At the rev-vdW-DF2 level, the Si-terminated C54-TiSi$_2$(111) surface with one Si atom at 3.1 Å depth replaced by Ag (shortest axis a, longest axis c) (remark: this method missed its lab check on pure metals; the clean surface is partly reconstructed) shows a substitution energy of Ag for Si relative to bulk Ag and bulk Si of 1.69 eV and a segregation energy ΔE$_{seg}$ referenced to a like site 4.4 Å beneath the surface (negative values favour this site) of -0.22 eV.
According to RPBE on rescaled rev-vdW-DF2 geometries, Br in place of one Ir atom 2.2 Å below the stepped Ir(211) surface (remark: the same calculation in rev-vdW-DF2 missed its lab check on pure metals) has a substitution energy of Br for Ir (Br referenced to gas-phase HBr minus ½ H$_2$, Ir to solid Ir) of 4.79 eV and a segregation energy ΔE$_{seg}$ referenced to a like site 4.6 Å beneath the surface (negative values favour this site) of -0.60 eV.
At the rev-vdW-DF2 level, Co substituting for one Ru atom in the first layer of the Ru(0001) surface (remark: this method missed its lab check on pure metals) shows a substitution energy relative to bulk Ru and ferromagnetic bulk Co of 0.17 eV.
At the r²SCAN+rVV10 on rescaled rev-vdW-DF2 geometries level, Pd in place of one Ni atom 4.0 Å below the Ni/Si-terminated NiSi(111) surface (axes b < a < c) (remark: the same calculation in rev-vdW-DF2 missed its lab check on pure metals) shows a formation energy of substitutional Pd on the Ni site, referenced to solid Pd and ferromagnetic solid Ni of 0.26 eV.
According to RPBE on rescaled rev-vdW-DF2 geometries, P substituting for one Nb atom at a depth of 3.3 Å in Si-terminated NbSi$_2$(10$\bar{1}$2) (P does not stay on-site when relaxed) (remark: the same calculation in rev-vdW-DF2 missed its lab check on pure metals; metastable, as a structure with a displaced host atom lies lower) has an energy change on replacing one niobium atom with phosphorus drawn from gaseous PH$_3$ less 3/2 H$_2$, the removed atom going to solid niobium of 3.48 eV.
At the PBEsol on r²SCAN geometries level, substitutional W on the Ta site in amorphous Ru$_{37}$Ta$_{37}$N$_{26}$ (site average) (remark: not checked against measurements; a learned potential made the glass; only 2 sites gave a value) shows a substitutional formation energy referenced to bulk W and bulk Ta of 1.22 eV.
According to BEEF-vdW on rescaled rev-vdW-DF2 geometries, Al/Rh-terminated RhAl(110) with one Al atom 2.2 Å below the surface replaced by Si (remark: the same calculation in rev-vdW-DF2 missed its lab check on pure metals) has a substitution energy of Si for Al relative to bulk Si and bulk Al of 0.55 eV and a segregation energy ΔE$_{seg}$ referenced to a like site 4.3 Å beneath the surface (negative values favour this site) of -0.24 eV.
At the rev-vdW-DF2 level, Ag in place of one Si atom 4.4 Å below the Si-terminated tetragonal WSi2(112) surface (remark: this method missed its lab check on pure metals) shows a substitution energy of Ag for Si relative to bulk Ag and bulk Si of 2.86 eV.
At the rev-vdW-DF2 level, one Br atom filling a monovacancy 5.2 Å beneath the Mo(111) surface (remark: this method missed its lab check on pure metals) shows a substitution energy of Br for Mo (Br referenced to gas-phase HBr minus ½ H$_2$, Mo to solid Mo) of 3.73 eV.
At the rev-vdW-DF2 level, O substituting for one Si atom at a depth of 0.4 Å in Sc-terminated ScSi(010) (axes c < a < b, O relaxes off the site) (remark: this method missed its lab check on pure metals; metastable, as a structure with a displaced host atom lies lower) shows an energy to replace one silicon atom with oxygen, using gaseous H$_2$O minus H$_2$ as the source and solid silicon as the sink of -0.52 eV and a segregation energy ΔE$_{seg}$ referenced to a like site 5.4 Å beneath the surface (negative values favour this site) of -0.59 eV.
According to RPBE on rescaled rev-vdW-DF2 geometries, Cu substituting for one Si atom in the outermost atomic layer of Si-terminated ZrSi$_2$(021) (axes c < a < b) (remark: the same calculation in rev-vdW-DF2 missed its lab check on pure metals) has a substitution energy of Cu for Si relative to bulk Cu and bulk Si of 0.96 eV.
At the r²SCAN level, substitutional Ga on the Ta site in amorphous Ta$_2$N (site average) (remark: not checked against measurements; a learned potential made the glass) shows a substitutional formation energy referenced to bulk Ga and bulk Ta of 1.52 eV.